1. hydroxylated m-HfO2(-111) with terminal and bridging OH coverages of 2.3 and 2.3 nm⁻², surface O atom (bonded to 2 Hf, and to Ga of the adsorbate; 0.7 Å below the adsorbate-free surface's top heavy atom) beside the adsorbed product of the step O-GaEt2* + H2O → O-GaEt(OH)* + C2H6 (earlier: GaEt3 binds at O-H and loses Et as C2H6), adsorbed at a surface density of 0.76 × 10¹⁴ per cm²: r²SCAN+rVV10 (remark: the product may have lower forms) shortest bond length O-Hf 2.01 Å, longest bond length O-Hf 2.15 Å, bond length O-Ga (to the adsorbate) 1.83 Å
2. a-InGaZnO (In:Ga:Zn = 2:1:2), O atom (bonded to 2 In and 1 Ga at 1.91 to 2.15 Å), pristine, quenched model 6: r2SCAN meta-GGA (remark: such values missed their lab check; a learned potential made the glass; the sign means little, as η is near 1) quadrupole coupling C_Q of ¹⁷O -2.80 MHz, field-gradient asymmetry η 0.94
3. O vacancy near the interface of SiO2 on relaxed Si0.25Ge0.75(001), 3.1 Å from interface 1 in a-SiO2, coordinated by 2 Si: HSE06 hybrid DFT (remark: one site in one model; not converged with the cell's size; this method missed its lab check) effective correlation energy U (charge +1) -1.95 eV
4. Zn diffusion along the Σ11 [1-10] symmetric tilt boundary with a (113) boundary plane in fcc Cu: r2SCAN meta-GGA (remark: this method missed its lab check) energy of the substitutional Zn above the most stable state of Zn there 0.00 eV, energy of the pair of substitutional Zn and a vacancy on Cu sites above the most stable state of Zn there 0.91 eV, energy of the Zn interstitial or interstitialcy above the most stable state of Zn there 2.02 eV
5. clean β-Si3N4(0001) slab, band of the C-H stretch of CH3 bonded to N (the higher in wavenumber of 2 such; one mode per cell) at the reacting site after the step SiMe3(NMe2) → SiMe3* + NMe2*, in-plane cell area of 1.5 nm²: r²SCAN+rVV10 (remark: such values missed their lab check in r2SCAN+rVV10; the product may have lower forms) harmonic wavenumber 3047 cm-1, anharmonic wavenumber (Morse estimate) 2909 cm-1, harmonic wavenumber with D in place of H 2249 cm-1
6. Cl loss from adsorbed Al(CH3)2Cl to give Al(CH3)2* and Cl* on the Al/Co termination of CoAl(110) after preadsorption of 6.6 CH3/nm², in-plane cell area 0.91 nm²: harmonic transition-state theory on optB88-vdW//rev-vdW-DF2 (remark: the same calculation in rev-vdW-DF2 missed its lab check on clean surfaces' barriers; the layer rearranges into a higher form than its reference, and a lower one may exist; an adsorbed state may be short-lived; the barrier may be too high, as the path starts above the reactants' lowest state; the saddle has no imaginary mode on a rigid slab) log10 of the forward rate constant in s⁻¹ (200 °C) 4.7, log10 of the forward rate constant in s⁻¹ (300 °C) 6.1, log10 of the forward rate constant in s⁻¹ (400 °C) 7.1, log10 of the backward rate constant in s⁻¹ (300 °C, per site at unit coverages) 5.7
7. the aqueous cleavage of the Ti-N bond of Ti(NH2)3-NHTi(NH2)3 (a cluster model of a nitrogen-rich nitride of Ti) by HF2⁻, 3 further explicit waters, etchant at 1 mol/L, a path on which the metal first binds the new group: ωB97M-V/SMD//B3LYP-D4 (remark: this method missed its lab check; no saddle was found, so a constrained structure stands in for it; includes the metal's uptake of water; the metal may hold too few waters; forms with a further bridge, which can be much lower, were left out) electronic energy of the second transition state relative to the separated reactants (Ti-N breaks) -447.5 kJ/mol
8. bimolecular oxidative-addition reaction between Co(CO)3(g) and CH3OH(g) producing CoH(CH3O)(CO)3(g): PW6B95-D3(BJ)//ωB97X-D3(BJ) (remark: the same calculation in ωB97M-V missed its lab check on activation energies) activation enthalpy at 298 K (from separated reactants, doublet path) 102.3 kJ/mol